Calculated properties

When a neutral Sr vacancy defect in intermetallic SrZrPd2 (P4/mmm, No. 123) (32 atoms per supercell) is calculated with HSE06, the density of electronic states g(E) within roughly 0.4 eV on either side of the Fermi level is 0.497 states/eV per atom. When Se substituting for S in WC-type HfS (P-6m2) (1 in 18) is calculated with PBEsol, the density of electronic states g(E) within roughly 0.4 eV on either side of the Fermi level is 0.113 states/eV per atom. We ran PBEsol on a Bi-on-Si substitution (9-fold site) in scandium ruthenium silicide (ScRuSi) (P-62m, No. 189) (substitution level 1/9) and found that its density of electronic states g(E) within roughly 0.4 eV on either side of the Fermi level is 0.356 states/eV per atom. We ran r2SCAN on Hg substituting for Au in Hf4Pt3Au (Pm) (1 in 4) and found that its density of electronic states g(E) within roughly 0.4 eV on either side of the Fermi level is 0.578 states/eV per atom. We ran PBEsol on scandium germanide (Sc3Ge4) (Cmcm, No. 63) and found that its density of electronic states g(E) within roughly 0.4 eV on either side of the Fermi level is 0.367 states/eV per atom. When intermetallic Y3Ag2Al7 (R-3m, No. 166) is calculated with r2SCAN+D3(BJ)+SOC, the density of electronic states g(E) within roughly 0.4 eV on either side of the Fermi level is 0.340 states/eV per atom. We ran HSE06 on a neutral B interstitial in LaPtAs (P63/mmc) (24-atom cell) and found that its density of electronic states g(E) within roughly 0.4 eV on either side of the Fermi level is 0.220 states/eV per atom. We ran PBEsol on the neutral Sn self-interstitial in tin bismuth telluride (Sn3BiTe4) (R-3m, No. 166) (32 atoms per supercell) and found that its density of electronic states g(E) within roughly 0.4 eV on either side of the Fermi level is 0.417 states/eV per atom. We ran PBEsol on neutral Pt on the Sb site (next to 2 Ni, 1 Pt and 1 Sb) in platinum nickel antimonide (PtNiSb4) (P2/m, No. 10) (24 atoms per supercell) and found that its density of electronic states g(E) within roughly 0.4 eV on either side of the Fermi level is 0.391 states/eV per atom. We ran rVV10 on a neutral Se vacancy (site 4 of 4) in Hf2TaS2Se4 (P3m1) (36-atom cell) and found that its density of electronic states g(E) within roughly 0.4 eV on either side of the Fermi level is 0.263 states/eV per atom. We ran mBEEF on tin titanium telluride (Sn2TiTe6) (P-31m, No. 162) and found that its density of electronic states g(E) within roughly 0.4 eV on either side of the Fermi level is 0.735 states/eV per atom. When a Hf-on-Nb substitution in niobium germanide (Nb2Ge) (I4/mcm, No. 140) (substitution level 1/16) is calculated with HSE06, the density of electronic states g(E) within roughly 0.4 eV on either side of the Fermi level is 0.526 states/eV per atom.